First-principles data

harmonic transition-state theory on r2SCAN+rVV10//rev-vdW-DF2 run on the reaction AlH3(N(CH3)3)* → AlH2(N(CH3)3)* + H* on Ru(0001) precovered with 9.8 O per nm², 1.02 nm² cell (remark: the same calculation in rev-vdW-DF2 missed its lab check on clean surfaces' barriers; the layer rearranges into a higher form than its reference, and a lower one may exist; any barrier to entering the layer is left out; may be too fast, as any rise to the separated fragments isn't counted) finished: log10 of the unblocked reaction probability per gas-surface encounter at 300 °C (no blocking by the layer) = 0.0
harmonic transition-state theory on rev-vdW-DF2 run on the reaction CH3CH2I* → CH3CHI* + H* on Mo(110) precovered with 3.6 PF3 per nm², 1.12 nm² cell (remark: this method missed its lab check on clean surfaces' barriers; the path may rise further; any barrier to entering the layer is left out; only an estimate, as no saddle converged; further bonds break past the saddle) finished: log10 of the unblocked reaction probability per gas-surface encounter at 300 °C (no blocking by the layer) = -1.7
harmonic transition-state theory on rev-vdW-DF2 run on (CH3)2NNH2* dissociation into N(CH3)2* and NH2* on Rh(111) with 9.9 preadsorbed CO per nm², periodic surface cell of 1.01 square nanometres (remark: this method missed its lab check on clean surfaces' barriers; the surface itself rearranges; the layer rearranges into a higher form than its reference, and a lower one may exist; any barrier to entering the layer is left out; the saddle is mainly another motion than the bond's breaking; may be too fast, as any rise to the separated fragments isn't counted) finished: log10 of the unblocked reaction probability per gas-surface encounter at 300 °C (no blocking by the layer) = -4.7
harmonic transition-state theory on r2SCAN+rVV10//rev-vdW-DF2 run on the reaction N2H4* → 2 NH2* on Ir(111) precovered with 1.9 (Cp) per nm², 1.61 nm² cell (remark: the same calculation in rev-vdW-DF2 missed its lab check on clean surfaces' barriers; the layer has a lower arrangement that the search missed; any barrier to entering the layer is left out) finished: log10 of the unblocked reaction probability per gas-surface encounter at 300 °C (no blocking by the layer) = 0.0